Calculated properties

According to r2SCAN meta-GGA, Mg4TeSe2S (P-4m2) has a bulk modulus of 48 GPa.
According to r2SCAN meta-GGA, Pr2CoAl4Si2(0 0 1) surface (I4/mmm, No. 139) (without spin polarization) has a work function of 2.38 eV.
According to r2SCAN meta-GGA, Rh5Ga2Al (Pbam) has an average vacancy-set energy of 1.55 eV.
According to r2SCAN meta-GGA, Ag2ZnSiO4 (Pc, No. 7) has a ΔH_f of -1.60 eV/atom.
According to r2SCAN+rVV10, Ca2BiCrO6 (Cmc2_1, No. 36) has a bulk modulus of 82 GPa.
According to r2SCAN meta-GGA, CuV6O15 (P1) has a mean atomic volume of 11.9 Å^3/atom.
At the r2SCAN meta-GGA level, Fe53Au (R32, No. 155) shows a mass density of 7.89 g/cc, an energy relative to competing phases of 142 meV/atom, a cohesion energy of 4.50 eV/atom and a density of states at the Fermi energy of 0.68 per eV per atom.
At the r2SCAN meta-GGA level, the (150) surface of NaBi5Nb4O18 (Cm) shows a r2SCAN-calculated energy of nondissociative adsorption of H2 of -0.09 eV.
According to r2SCAN meta-GGA, Cs2Rb4O (I4/mmm) has a bulk modulus of 3 GPa.
At the RPA, on RPBE's structures level, alpha-Ta5Si3(1 1 0) surface (I4/mcm, No. 140) shows a ΔE_ads of CO at the RPA level of -2.63 eV.
According to r2SCAN+rVV10, Ca3AlAs3(1 0 1) surface (Pnma, No. 62) has an E_surf of 0.84 J/m^2.
At the r2SCAN meta-GGA level, a neutral O vacancy in BiGaO3 (Pcca) (O-rich) shows a formation enthalpy of 4.05 eV.
According to DFT (PBEsol), AlSn15O32 (Fmmm) has a mass density of 6.68 g/cc, an energy relative to competing phases of 30 meV/atom and a density of states at the Fermi energy of 0.17 per eV per atom.
At the r2SCAN meta-GGA level, Co28Al14Si28C (P3) (no spin) shows a mean atomic volume of 11.9 Å^3/atom.
At the r2SCAN meta-GGA level, Fe3GaSn2 (P6/mmm, No. 191) shows a mass density of 7.66 g/cc, an energy relative to competing phases of 86 meV/atom, a cohesion energy of 3.89 eV/atom and a density of states at the Fermi energy of 0.31 per eV per atom.
At the r2SCAN+rVV10 level, DyZn5 (P6/mmm, No. 191) shows a bulk modulus of 97 GPa.